Formula; Case; Theory; Remark; Result
S_O defect near the amorphous Al2O3/1L MoS2 interface; 3.6 Å into the amorphous Al2O3 from interface 1, at a site bonded to 3 Al, Fermi level at the VBM of monolayer MoS2, against orthorhombic S8 and O2 molecules; r2SCAN+rVV10; "one site in one model; not checked against measurements"; formation energy (charge 0) 4.22 eV
bromine-passivated Si(100)-2×1 surface with one bromine atom on each dimer atom; etch step (*Si)2(*SiBr)SiBr + H2O(g) + H2O(g) → (*Si)2(*SiBr)Si(OH) + HBr(g) + H2O(g) (H2O replacing Br, with a second H2O as the proton's relay), 1.18 nm² supercell; HSE06-D3(BJ)//r2SCAN+rVV10 with a ωB97M-V cluster correction; not checked against measurements; "co-adsorption energy of both molecules before reaction (negative if bound) -0.53 eV; reaction energy (from the separated reactants to the separated products) 0.23 eV; reaction energy (from the separated reactants to the adsorbed products, before desorption) -0.41 eV; desorption energy of both gaseous products 0.63 eV"